Computed values

Ti3Sn (Pmmn), +1% uniaxial strain along [001] by r²SCAN => longest Sn–neighbour distance in the first coordination sphere 3.093 Å, average transverse strain -0.256 %
monoclinic SnTiS2Se2 (Cm), -2.4% uniaxial strain along [010] by r²SCAN+D3(BJ) => longest Sn–neighbour distance in the first coordination sphere 2.702 Å, average transverse strain 0.704 %